Within r2SCAN+rVV10, Ba4Sb2N in I4/mmm, tetragonal is found to have an electric field gradient (EFG) Vzz at antimony nuclei of -4.87 ×10²¹ V/m², an EFG asymmetry parameter η at the Sb site of 0.00, a size of the Sb NMR quadrupolar coupling CQ of 64.0 MHz, a highest-frequency Sb NQR line of 19.2 MHz, an electric field gradient (EFG) Vzz at nitrogen nuclei of -0.81 ×10²¹ V/m² and an EFG asymmetry parameter η at the N site of 0.00.

Within r²SCAN, ordered NbGa1.5Al1.5 in P-4m2, tetragonal is found to have an electric field gradient (EFG) Vzz at niobium nuclei of -5.94 ×10²¹ V/m², an EFG asymmetry parameter η at the Nb site of 0.24, a size of the Nb NMR quadrupolar coupling CQ of 45.9 MHz and a highest-frequency Nb NQR line of 7.62 MHz.

Within r²SCAN, Pd4ZrHf2Sb4 in I-42m, tetragonal is found to have an electric field gradient (EFG) Vzz at hafnium nuclei of -1.32 ×10²¹ V/m², an EFG asymmetry parameter η at the Hf site of 0.00, a size of the Hf NMR quadrupolar coupling CQ of 108 MHz, a highest-frequency Hf NQR line of 23.1 MHz, an electric field gradient (EFG) Vzz at zirconium nuclei of -1.83 ×10²¹ V/m² and an EFG asymmetry parameter η at the Zr site of 0.00.

Within r²SCAN, Al2Pd2MgSc in P-3m1, trigonal is found to have an electric field gradient (EFG) Vzz at scandium nuclei of -1.71 ×10²¹ V/m², an EFG asymmetry parameter η at the Sc site of 0.00, a size of the Sc NMR quadrupolar coupling CQ of 9.08 MHz, a highest-frequency Sc NQR line of 1.95 MHz, an electric field gradient (EFG) Vzz at magnesium nuclei of -0.57 ×10²¹ V/m² and an EFG asymmetry parameter η at the Mg site of 0.00.